r²SCAN+rVV10 gives magnesium(0001) on top of YB-terminated aluminium diboride-type yttrium diboride (11−21) a work of separation of 1.76 J/m², a work of adhesion (at most twice the metal's surface energy) of 1.33 J/m², a contact angle of 0 degrees and a spacing of 1.72 Å.

r²SCAN+rVV10 gives copper(001) on top of litharge-type tin monoxide (001) (remark: this method failed a lab check: a work of adhesion's change between two substrates) a work of separation of 1.29 J/m², a work of adhesion (at most twice the metal's surface energy) of 1.29 J/m² and a contact angle of 111 degrees.

r²SCAN+rVV10 gives an orthorhombic chromium monoboride (010)/bcc molybdenum(100) junction a work of separation of 5.20 J/m², a shortest distance across of 2.14 Å and a contact potential of 0.96 eV.

r²SCAN+rVV10 gives a fluorite-type praseodymium dihydride (110)/tetragonal gold(I) iodide (001) junction (remark: this method failed a lab check: work of separation) a work of separation of 1.48 J/m².

r²SCAN+rVV10 gives F-43m AlSb(110) on I-42d AgAlTe2(110), fit 3 a work of separation of 0.53 J/m², a shortest distance across of 2.41 Å and an interface dipole of 0.05 eV.

r²SCAN+rVV10 predicts that a tetragonal Ba2ZrO4(001)/rhombohedral RbHoS2(0001) junction has a work of separation of 0.26 J/m², a shortest distance across of 2.74 Å and an interface dipole of 0.31 eV.

r²SCAN+rVV10 predicts that Pm-3m NdZn(100) on P63/mmc RhTe(10-10) has a work of separation of 2.39 J/m², a shortest distance across of 2.65 Å and a contact potential of -1.82 eV.

r²SCAN+rVV10 predicts that Pm-3m KZnF3(110) on Pnma LaInO3(100) has a work of separation of 2.01 J/m², a shortest distance across of 1.94 Å and an interface dipole of 0.50 eV.

r²SCAN+rVV10 gives antimony(0001) on top of Sc-terminated aluminium diboride-type scandium diboride (11−21) a work of separation of 1.51 J/m², a contact angle of 0 degrees and a spacing of 1.22 Å.

r²SCAN+rVV10 gives Pmmn CuTe(001) on P21/c La2SiO5(10-1) (remark: this method failed a lab check: work of separation) a work of separation of 0.34 J/m².

r²SCAN+rVV10 gives a cubic ZrRh3(110)/γ′-Cu3Al(001) junction a work of separation of 3.82 J/m², a shortest distance across of 2.32 Å and a contact potential of -0.01 eV.

r²SCAN+rVV10 predicts that a spinel zinc rhodium oxide (111)/hexagonal molybdenum diselenide (0001) junction has a work of separation of 1.13 J/m², a shortest distance across of 2.40 Å and an interface dipole of -0.72 eV.

r²SCAN+rVV10 gives P4/nmm LiOH(001) on Fd-3m C(100) a work of separation of 0.31 J/m², a shortest distance across of 2.51 Å and an interface dipole of -0.59 eV.

r²SCAN+rVV10 gives a β′-TaRu(110)/monoclinic HgCdO2(100) junction (remark: this method failed a lab check: work of separation) a work of separation of 3.59 J/m².

r²SCAN+rVV10 predicts that a tetragonal KAgO(110)/trigonal Ge2As2Te5(0001) junction has a work of separation of 0.33 J/m², a shortest distance across of 3.43 Å and an interface dipole of -0.97 eV.

r²SCAN+rVV10 predicts that Pm-3m TmIn3(100) on Fm-3m NdS(100) has a work of separation of 1.16 J/m², a shortest distance across of 3.25 Å and a contact potential of 2.00 eV.

r²SCAN+rVV10 gives a tetragonal iron platinum (101)/monoclinic niobium pentoxide (100) junction (remark: this method failed a lab check: work of separation) a work of separation of 1.51 J/m².

r²SCAN+rVV10 gives Cm InGa3N4(010) [wurtzite (11-20)] on Ibam SiS2(010) a work of separation of 0.45 J/m², a shortest distance across of 2.74 Å and an interface dipole of 0.90 eV.

r²SCAN+rVV10 predicts that lanthanum(111) on top of W-terminated tungsten carbide-type tungsten carbide (0001) (remark: this method failed its lab check) has a work of separation of 2.78 J/m², a work of adhesion (at most twice the metal's surface energy) of 1.70 J/m² and a contact angle of 0 degrees.

r²SCAN+rVV10 predicts that Im-3m Mo(110) on I-42d CuInTe2(110) (remark: this method failed a lab check: work of separation) has a work of separation of 2.10 J/m².

r²SCAN+rVV10 predicts that an orthorhombic nickel monosilicide (001)/hexagonal Ti2GaC(0001) junction has a work of separation of 4.35 J/m², a shortest distance across of 2.38 Å and a contact potential of -0.14 eV.

r²SCAN+rVV10 predicts that a B27-TiB(101)/orthorhombic AlGaN2(010) [wurtzite (10-10)] junction (remark: this method failed a lab check: work of separation) has a work of separation of 3.58 J/m².

r²SCAN+rVV10 predicts that R-3m RbSmSe2(11-20) on P42/mmc PtS(112) has a work of separation of 0.97 J/m², a shortest distance across of 2.50 Å and an interface dipole of -1.55 eV.

r²SCAN+rVV10 predicts that osmium(0001) on top of hafnium oxide (111) (baddeleyite type) (remark: this method failed a lab check: a work of adhesion's change between two substrates) has a work of separation of 1.55 J/m², a work of adhesion (at most twice the metal's surface energy) of 1.55 J/m² and a contact angle of 125 degrees.

r²SCAN+rVV10 gives a cubic LaCd(111)/monoclinic niobium pentoxide (100) junction (remark: this method failed a lab check: work of separation) a work of separation of 1.96 J/m².

r²SCAN+rVV10 predicts that a tetragonal pentaniobium trisilicide (101)/α-Al(111) junction has a work of separation of 3.05 J/m², a shortest distance across of 2.59 Å and a contact potential of -0.21 eV.

r²SCAN+rVV10 predicts that a tetragonal Ga2AsP(112) [zincblende (110)]/tetragonal zinc silicon arsenide (110) junction, fit 2 has a work of separation of 1.82 J/m², a shortest distance across of 2.30 Å and an interface dipole of -0.03 eV.

r²SCAN+rVV10 gives P42/nmc Zn3P2(001) on P-4m2 InGaP2(001) [zincblende (100)] a work of separation of 0.80 J/m², a shortest distance across of 2.40 Å and an interface dipole of -0.04 eV.

r²SCAN+rVV10 gives copper(001) on top of rock salt-type hafnium nitride (001) a work of separation of 2.66 J/m², a work of adhesion (at most twice the metal's surface energy) of 2.66 J/m², a contact angle of 71 degrees and a spacing of 2.34 Å.

r²SCAN+rVV10 predicts that a monoclinic zinc diarsenide (100)/orthorhombic silicon disulfide (010) junction has a work of separation of 0.27 J/m², a shortest distance across of 3.08 Å and an interface dipole of 0.13 eV.

r²SCAN+rVV10 predicts that a hexagonal carbon(0001)/tetragonal CoGa3(111) junction has a work of separation of 0.35 J/m², a shortest distance across of 3.23 Å and a contact potential of -0.37 eV.

r²SCAN+rVV10 gives a L10 platinum manganese (001)/tetragonal lanthanum copper oxyselenide (102) junction (remark: this method failed a lab check: work of separation) a work of separation of 1.69 J/m².